Computed values

Compound  Case  Method  Remark  Result
C dangling bond (backed by three Si) with added OH near the interface of Al2O3 on 4H-SiC(0001)  1.1 Å into the 4H-SiC from its (000-1) carbon-face interface with Al2O3 (interface 2)  HISS  one site in one model; the site was built around H, so may be tight; a lower structure may be missing; the passivant also bonds to other atoms; its depth differs with its charge; not checked against measurements  OH-radical binding energy (bound if >0), q = 0 before and after binding 2.81 eV; binding energy (positive if bound) relative to a free OH radical (Fermi level at mid-gap of 4H-SiC) 2.68 eV; binding energy (positive if bound) relative to a free OH radical (Fermi level at the CBM of 4H-SiC) 0.84 eV
N vacancy with added OH near the interface of Si3N4 on the polar faces of GaN  distance from interface 1 1.4 Å, within GaN, (0001) Ga-face in contact with Si3N4  HSE  one site in one model; the passivant doesn't stay bonded at the defect; not checked against measurements  OH-radical binding energy (bound if >0), q = 0 before and after binding 5.27 eV
OH-treated Ga dangling bond (N3 back-bonded) near the SiO2/GaN interface on the polar faces  distance from interface 1 0.7 Å, within GaN, (0001) Ga-face in contact with SiO2  HISS  one site in one model; the site was built around H, so may be tight; a lower structure may be missing; its depth differs with its charge; not checked against measurements  OH-radical binding energy (bound if >0), q = +1 before and after binding 0.84 eV